Simulation summary

When the etch step (*O)2SiF(OH) + HF(g) + H2O(g) → (*O)2SiF2 + H2O(g) + H2O(g) (HF replacing OH, with H2O as the proton's relay) on amorphous SiO2 with 4.1 OH per nm² (at a site where one Si atom starts bonded to F at 1.59, O at 1.59, O at 1.61, O at 1.63 Å, 1.45 nm² cell) is calculated with ωB97M-V//r2SCAN+rVV10 with a CCSD(T) cluster correction (remark: not checked against measurements; one patch of a glass that a learned potential made; one site of one small amorphous model; the reference surface relaxed to a lower form; the surface is metastable, as it has a lower form), the total co-adsorption energy of the two molecules in the initial state, negative for binding is -1.16 eV and the net reaction energy including product desorption, relative to the separated reactants is -0.28 eV. We ran ωB97M-V//r2SCAN+rVV10 on the etch step (*Si)2(*SiH)GeF + HF(g) + H2O(g) → (*Si)(*SiH)GeF2 + *SiH + H2O(g) (HF breaking the Ge-Si back bond, with H2O as the proton's relay; Ge in place of the reacting Si atom) on Si(100)-(2×1):H with one H on each dimer atom (periodic surface cell, 1.18 nm² in area) (remark: not checked against measurements) and found that its total co-adsorption energy of the two molecules in the initial state, negative for binding is -1.00 eV, its net reaction energy including product desorption, relative to the separated reactants is -0.04 eV, its E(adsorbed products) − E(separated reactants) is -0.53 eV and its desorption energy of the volatile product is 0.49 eV. We ran RPBE//r2SCAN+rVV10 on the etch step (*Si)GeF3 + HF(g) + H2O(g) → *SiH + GeF4(g) + H2O(g) (HF breaking the last Ge-Si back bond, with H2O as the proton's relay; once the site has reacted with 2 HF) on Si0.5Ge0.5(100)-(2×1), with one H on each dimer atom (at a site where one Ge atom starts bonded to F at 1.72, F at 1.74, F at 1.74, Si at 2.39 Å, 1.22 nm² cell) (remark: not checked against measurements; one random arrangement of the alloy) and found that its total co-adsorption energy of the two molecules in the initial state, negative for binding is -0.27 eV, its net reaction energy including product desorption, relative to the separated reactants is -0.22 eV, its E(adsorbed products) − E(separated reactants) is 1.16 eV and its energy required to desorb both product molecules into the gas phase is -1.38 eV. When the etch step (*C)3Si(OH) + H2O(g) + H2O(g) → (*C)2Si(OH)2 + *CH + H2O(g) (H2O breaking the Si-C back bond, with a second H2O as the proton's relay) on (0001) face of 4H-SiC with every outermost silicon atom terminated by a single OH (simulation box with 0.98 nm² in-plane area) is calculated with HSE06-D3(BJ)//r2SCAN+rVV10 (remark: not checked against measurements; on the hexagonally stacked one of this polytype's two terraces), the energy change on co-adsorbing the two unreacted molecules (negative means bound) is -0.98 eV, the energy of the separated products relative to the separated reactants is 2.08 eV, the energy of reaction for the most favourable site examined, with reactants and products at infinite separation is 1.81 eV and the final-state energy relative to the separated reactants (products still adsorbed) is 1.59 eV. When the reaction N-InMe2* + NH3 + NH3 → N-InMe(NH2)* + CH4 + NH3 (co-reactant's ligand exchange; following N-H* + InMe3 → N-InMe2* + CH4; the grafted In is bonded to one N and two NH2 of the surface) on β-Si3N4(0001) surface with 6.0 NH2/nm² and 6.0 NH/nm² (slab model with a 1.50 nm² lateral cell) is calculated with r2SCAN+rVV10 (remark: not checked against measurements), the co-adsorption energy of the two molecules in the initial state, with negative values meaning binding is -0.79 eV, the overall reaction energy, from separated reactants to separated products is -0.57 eV, the energy of reaction from isolated reactants to isolated products, at the best site identified is -0.70 eV, the reaction energy excluding product desorption (separated reactants to adsorbed products) is -1.26 eV and the energy change on desorption of both gaseous reaction products is 0.68 eV. When the etch step *GaF2 + *N + HF(g) + H2O(g) → *GaF2-F + *N-H + H2O(g) (HF splitting its H-F bond over GaF2 and N, with H2O as the proton's relay) on GaN(0001), with three F for every four top Ga atoms (periodic surface cell, 1.05 nm² in area) is calculated with r2SCAN+rVV10 (remark: not checked against measurements; the polar slab has an unscreened field), the total co-adsorption energy of the two molecules in the initial state, negative for binding is -3.26 eV. When the etch step (*Ge)(*GeH)2GeH + H2O(g) + NH3(g) → (*Ge)(*GeH)2Ge(OH) + H2(g) + NH3(g) (H2O replacing H, with NH3 as the proton's relay) on Ge(110), with one H on each top Ge atom (1.36 nm² cell) is calculated with HSE06-D3(BJ)//r2SCAN+rVV10 with a ωB97M-V cluster correction (remark: not checked against measurements), the energy change on co-adsorbing the two unreacted molecules (negative means bound) is -0.56 eV, the energy of the separated products relative to the separated reactants is 0.04 eV, the final-state energy relative to the separated reactants (products still adsorbed) is -0.28 eV and the energy change on desorption of both gaseous product molecules is 0.32 eV. We ran rev-vdW-DF2//r2SCAN+rVV10 on the etch step *Hf + *OH + HF(g) + H2O(g) → *Hf-F + H2O(g) + H2O(g) (HF turning OH into H2O, with H2O as the proton's relay) on hydroxylated monoclinic HfO2(-111), with 2.3 terminal OH, 2.3 bridging OH and 2.3 H2O per nm² (1.31 nm² cell) (remark: not checked against measurements) and found that its total co-adsorption energy of the two molecules in the initial state, negative for binding is -1.58 eV, its net reaction energy including product desorption, relative to the separated reactants is -0.29 eV, its energy of reaction at the most favorable site found, from isolated reactants to desorbed products is -0.46 eV and its E(adsorbed products) − E(separated reactants) is -2.01 eV.